monoclinic Cu1 Mn1 Se3 Sr1(010) surface (P21/m, #11), 3.9 Å slab by PBEsol+SOC => work function φ 4.7 eV